Cd2Fe3Si in R-3m, biaxially strained by +1.6% in the (0001) plane by HSE06 hybrid DFT (remark: doubtful) => E(ε) − E(0) 5.435 meV per atom
Ga3AlSb2As2 in Amm2 by r2SCANh (remark: doubtful: it includes the strain energy of another functional's geometry) => ΔE_mix vs. Amm2 Ga3AlSb4 and Amm2 Ga3AlAs4 38.68 meV per atom
Sr4CoCuAg2N2 in I4/mmm by optB88-vdW+SOC => density of electronic states g(E) within roughly 0.2 eV on either side of the Fermi level 0.489 states/eV per atom, largest single-site spin moment (m_max) 1.175 Bohr magnetons, largest magnitude of the atomic orbital moment μ_L 0.040 Bohr magnetons
Ta3Mo5 in P4mm by HSE06 hybrid DFT => density of electronic states g(E) within roughly 0.2 eV on either side of the Fermi level 0.421 states/eV per atom
CsLuTeSe in R3m by r2SCAN+D3(BJ)-ATM => lowest optical phonon frequency at Γ (imaginary shown as negative) 53.90 cm^-1, relative permittivity ε_r (electronic contribution, averaged over directions) 5.658, zero-frequency electronic refractive index (directional average) 2.379, refractive index difference n_e − n_o -0.224
CaAg2Se2 in P-3m1 by DFT (PBEsol) => calculated direct band gap 0.482 eV
Mg3GeO in Pm-3m by SOGGA => lowest optical phonon frequency at Γ (imaginary shown as negative) 163.8 cm^-1
Mn3WV8 in P-4m2 by SCAN (remark: doubtful: it includes the strain energy of another functional's geometry) => ΔE_mix vs. Fd-3m WV2 and Fd-3m MnV2 14.75 meV per atom